Computed values

Mo((CH3)3CN)2(N(CH3)2)2* → Mo((CH3)3CN)2(N(CH3)2)* + N(CH3)2* step on Mo(110) with a preadsorbed CH3 layer of 5.7 nm⁻², 1.75 nm² surface supercell
functional: RPBE//rev-vdW-DF2
remark: the saddle has no imaginary mode on a rigid slab; getting through the layer probably has a higher barrier
Ea,app (from the gas-phase reactant): 4.88 eV

reaction Ru(acac)2(CO)2* → Ru(acac)2(CO)* + CO* on Ru(0001) precovered with 3.8 NH per nm², 1.59 nm² cell, acac: acetylacetonate
functional: r2SCAN+rVV10//rev-vdW-DF2
remark: the same calculation in rev-vdW-DF2 missed its lab check on clean surfaces' barriers; any barrier to entering the layer is left out
Ea,app (from the gas-phase reactant): -2.79 eV